Computed values

Task: estimate the r2SCAN result for ZrRuO4 (P21/c).
Answer: volume 11 Å³ per atom

Q: What does diffusion Monte Carlo on cohesion (with LDA's fixed nodes) give for MgB$_{2}$C$_{6}$ (P2$_{1}$/c)?
A: The cohesive energy by diffusion Monte Carlo is 6.62 eV per atom.

Q: What does r2SCAN+rVV10 give for ZnAg$_{2}$Sb (P2$_{1}$/c)?
A: The density is 8.08 g/cm³, the energy above competing phases is 81 meV/atom, the cohesive energy is 2.66 eV/atom and the states at Fermi level is 0.20 per eV per atom.

Q: What does PBEsol give for Ga$_{2}$Mn$_{3}$Si$_{4}$ (Cmcm)?
A: The energy of formation is -0.4 eV per atom.

Q: What does r2SCAN+rVV10 give for La2PdAgBi4 (P4/nmm)?
A: The density is 10.01 g/cm³, the cohesive energy is 4.04 eV/atom and the states at Fermi level is 0.529 per eV per atom.

Q: What does r2SCAN give for IrCrSi$_{2}$ (Pnma)?
A: The energy of formation is -0.4 eV per atom.

Task: estimate the r2SCAN result for the (111) surface of Fe4CoPt2Ga (P4/mmm).
Answer: surface energy 2.1 J/m²

Task: estimate the r2SCAN+rVV10 result for Rh$_{6}$CrMo (P$\bar{6}$m2).
Answer: density 11.64 g/cm³, energy above competing phases 13 meV/atom, cohesive energy 5.78 eV/atom and states at Fermi level 0.84 per eV per atom

Task: estimate the r2SCAN+U result for AlIn$_{2}$FeO$_{6}$ (Pmmn).
Answer: density 5.98 g/cm³ and energy above competing phases 24 meV/atom

Q: What does r2SCAN+rVV10 give for SbAsTe$_{3}$ (C2/m)?
A: The shear modulus is 17 GPa and the Young's modulus is 42 GPa.

Q: What does r2SCAN give for Be$_{2}$ZnSi$_{3}$N$_{6}$ (C2)?
A: The density is 3.89 g/cm³, the energy above competing phases is 34 meV/atom and the cohesive energy is 5.54 eV/atom.

Q: What does r2SCAN+rVV10 give for YAgTa2Te6 (P-1)?
A: The volume is 28 Å³ per atom.